crystal  symmetry  case  functional  remark  lattice thermal conductivity along the most conductive direction at 300 K (BTE, r2SCAN+U) [W m-1 K-1]  directionally averaged isotopically pure lattice thermal conductivity κ_lat at 300 K from the Boltzmann transport equation with r²SCAN+U [W m-1 K-1]  a-axis lattice thermal conductivity κ_lat at 300 K (r2SCAN+U, phonon BTE) [W m-1 K-1]  b-axis lattice thermal conductivity κl at T = 300 K from Boltzmann transport theory at the r²SCAN+U level [W m-1 K-1]  lattice thermal conductivity along the c axis at 300 K (BTE, r2SCAN+U) [W m-1 K-1]
Cr3FeMn2O8  R-3m  temperature: 300  r2SCAN+U  without scattering by spins  26.19  26.26  26.15  26.15  26.19